EAM (force field) predicts that Ta<sub>4</sub>Mo<sub>3</sub> in I4/mmm has an elastic stiffness constant C<sub>44</sub> of 96.15 GPa, a Poisson's ratio (Voigt–Reuss–Hill average) of 0.327, a longitudinal sound velocity v<sub>l</sub> (polycrystalline) of 4.775 km s⁻¹, a shear sound speed (polycrystalline) of 2.423 km s⁻¹ and a θ<sub>D</sub> from the mean sound velocity of 315.0 K.
PET-MAD-S 1.6 (machine-learned potential) predicts that SrSnO3 in R-3 has an elastic stiffness constant C<sub>44</sub> of 51.25 GPa, a Poisson's ratio (Voigt–Reuss–Hill average) of 0.315, a longitudinal sound velocity v<sub>l</sub> (polycrystalline) of 5.798 km s⁻¹, a shear sound speed (polycrystalline) of 3.012 km s⁻¹ and a θ<sub>D</sub> from the mean sound velocity of 409.6 K.
MACE-MPA-0 (machine-learned potential) predicts that Zr2CoPtCu2In2 in P-4m2 has an elastic stiffness constant C<sub>44</sub> of 71.64 GPa, a Poisson's ratio (Voigt–Reuss–Hill average) of 0.351, a longitudinal sound velocity v<sub>l</sub> (polycrystalline) of 4.413 km s⁻¹, a shear sound speed (polycrystalline) of 2.114 km s⁻¹ and a θ<sub>D</sub> from the mean sound velocity of 275.6 K.
vdW-DF-cx gives In<sub>2</sub>ZrCl<sub>6</sub> in P-31m an elastic stiffness constant C<sub>44</sub> of 4.66 GPa.